Computed values

Fe(Ga)-P(N) in α-GaN (charge -1, spin 2, about Cs symmetry, nucleus: Ga with 4 N at 1.91 to 1.96 Å, 3.14 Å from the atom with the most spin, mean of 2 alike) was studied in PBEsol on HSE06 geometries, where its CQ(⁶⁹Ga) equals -11.1 MHz and its Voronoi spin population of the atom equals 0.011 electrons.
Within r²SCAN+rVV10//rev-vdW-DF2, P* on Rh(100) (remark: the same calculation in rev-vdW-DF2 missed its lab check) is found to have a ΔEf [PH₃(g)/H₂(g) reference] of -3.22 eV.
An H atom (neighbours Ga at 1.68 Å (which has 4 O), Zn at 1.75 Å (3 O); nearest O at 2.52 and 2.63 Å) at an O vacancy holding one H (charge -1; as H on metal; the missing O was bonded to 1 In, 2 Ga and 1 Zn; nearest metals Zn at 1.9 Å, Ga at 1.9 Å, In at 2.5 Å, Ga at 2.9 Å and Ga at 3.1 Å) in InGaZnO₄ with an amorphous structure was studied in DFT-r2SCAN (remark: such values missed their lab check, which had only other elements; a learned potential made the glass; it may ionize in a larger cell; metals trap two of the electrons, and in HSE06 such forms are almost never as stable as charge +1; includes a lasting rearrangement of the glass), where its C_Q(²H) equals 0.077 MHz and its electric field gradient asymmetry parameter equals 0.23.
the reaction Ni(iPr-amd)2(g) + 2 SiH3N(CH3)2(g) → NiSi2(s) + 7 C2H4(g) + 6 HCN(g) + 9 H2(g) (iPr-amd: N,N'-diisopropylacetamidinate) was studied in r²SCAN+rVV10//rev-vdW-DF2 (remark: this method missed its lab check, putting depositions too far uphill), where its electronic energy change of the reaction, ΔE equals 17.84 eV, its free energy change of the reaction at 200 °C, 1 bar of each gas equals 2.26 eV, its free energy change of the reaction at 300 °C, 1 bar of each gas equals -0.47 eV and its free energy change of the reaction at 400 °C, 1 bar of each gas equals -3.20 eV.
Within LAK on r²SCAN geometries, an O atom (bonded to 4 In; 3.47 Å from the defect) at an O vacancy (charge +2; the missing O was bonded to 2 In and 2 Zn; nearest metals Zn at 1.8 Å, Zn at 2.0 Å, In at 2.4 Å, In at 2.4 Å and Ga at 3.1 Å) in amorphous mixed oxide of indium, gallium and zinc in the atomic proportions 5:1:3 (remark: such values missed their lab check; a learned potential made the glass; includes a lasting rearrangement of the glass) is found to have a C_Q (e²qQ/h) of ¹⁷O of -3.56 MHz.
Interstitial He in Al [Fm-3m] (most stable site, He next to 6 Al, He taken from He gas) was studied in DFT-r2SCAN (remark: not checked against measurements), where its solution energy E_sol excluding zero-point energy equals 3.83 eV and its ZPE-corrected solution energy equals 3.92 eV.
Al interstitial within a freestanding 2H-WS₂ monolayer was studied in dielectric-dependent range-separated hybrid r²SCAN (remark: a further charge may be stable), where its most stable charge state for EF at midgap equals 0.00 e, its upper limit of the stable charge-state range equals 0.00 e and its lowest stable charge state equals -1 e.
The band of the Si-N stretch of NH2 bonded to Hf and Si (the higher in wavenumber of 2 such; 3 modes per cell) at the reacting site after the step N-H* + HfBr4 → N-HfBr3* + HBr on β-Si₃N₄(0001) with surface densities of 6.0 nm⁻² for NH₂ and 6.0 nm⁻² for NH (1.5 nm² cell) was studied in r²SCAN+rVV10 (remark: such values missed their lab check in r2SCAN+rVV10; the product may have lower forms), where its mean harmonic wavenumber weighted by IR intensity equals 817 cm-1 and its harmonic vibrational frequency upon H-to-D isotopic substitution equals 790 cm-1.
A surface Y atom (bonded to 6 O, and to S of the adsorbate; 1.5 Å below the adsorbate-free surface's top heavy atom) beside reacted EtSH (split into C2H5S (on Y) and H (on O)) on hydroxylated (111) surface of bixbyite-type Y₂O₃ with a bridging OH coverage of 3.1 nm⁻² (coverage 0.52 per nm²) was studied in HSE06 ΔSCF on r²SCAN+rVV10 geometries (remark: its lab check passed, but had no case like this; its calibration, in a metal, may not carry over; other products may be lower; less sure for a transition metal in a compound), where its EB(Y 3d5/2) (adsorbate-free surface E_vac = 0, calibrated to one experimental line) equals 160.67 eV.
Within HISS, a La(Zr) center in Hf1 O4 Zr1 [Pc, No. 7] (net spin 2 μB at charge +1 and 1 μB at charge 0) (remark: the same atoms are lower as another defect; such values missed their lab check) is found to have a spectral width of the emission at T = 0 K (e⁻ capture, initial q = +1) of 0.58 eV.
Within RPBE//rev-vdW-DF2, H₂ on Si-terminated tetragonal WSi₂(112) with 14.5 preadsorbed Si atoms/nm² (1.24 nm² cell) (remark: the same calculation in rev-vdW-DF2 missed its lab check on clean surfaces; the surface itself rearranges; the layer rearranges into a lower form than its reference; an adsorbed state may be short-lived; the search may have missed a lower arrangement of the layer) is found to have an adsorption energy E_ads (negative = bound) of -0.21 eV and an adsorption energy penalty vs. the clean surface (positive = weaker binding) of -0.23 eV.
Within transition-state theory with Eckart tunneling on ωB97M-V//ωB97X-D3(BJ), the gas-phase abstraction Pt(CH3)2(cod) + NH2 → Pt(CH2)(CH3)(cod) + NH3 (cod: 1,5-cyclooctadiene) (remark: not checked against measurements) is found to have a log10(k∞/k_coll) at 100 °C of -6.4, a log10(k∞/k_coll) at 200 °C of -6.1, a log10(k∞/k_coll) at 300 °C of -5.8 and a log10(k∞/k_coll) at 400 °C of -5.5.
Within DFT-r2SCAN, a Ga atom (bonded to 5 O; 3.86 Å from the defect) at interstitial H (charge -1; as H on metal; nearest metals Ga at 1.6 Å, Ga at 2.3 Å, Ga at 2.6 Å, Ga at 3.0 Å and Ga at 3.2 Å) in a-GaZnO (Ga:Zn = 5:1) (remark: such values missed their lab check; a learned potential made the glass; usually not the lowest form at this charge; the sign means little, as η is near 1) is found to have a ⁷¹Ga NMR quadrupolar coupling parameter C_Q of -8.1 MHz and an electric field gradient asymmetry parameter of 0.93.
Within RPBE on rescaled rev-vdW-DF2 geometries, one Hf dopant at a first-layer Mo lattice site of the Mo(111) slab (remark: the same calculation in rev-vdW-DF2 missed its lab check on pure metals) is found to have an E_sub (Hf replacing Mo, solid Hf and Mo as references) of -0.72 eV and a segregation energy E_seg with respect to the same type of site at a depth of 5.2 Å (negative if this site is favoured) of -0.65 eV.
Mo on Cu's site in amorphous Cu50Ta50 (mean over sites) was studied in PBEsol on r²SCAN geometries (remark: not checked against measurements; a learned potential made the glass; only 1 site gave a value; sites were chosen for an easy hop of the host's atom), where its binding energy to a neighboring Cu vacancy (positive = attractive) equals -0.11 eV.
The solute Mn on the (0001) surface of Ru [P6₃/mmc, No. 194] (unreconstructed, with the B step (close-packed, with a triangular microfacet), on the vicinal (01-19) surface with terraces 10.5 Å wide on average, between A and B steps in turn, one Mn per 8.1 Å of step, with Mn attached to the step as an adatom) was studied in DFT-PBEsol (remark: converged only to about 0.04 eV), where its change in work function (Φ − Φ_clean) equals -0.08 eV.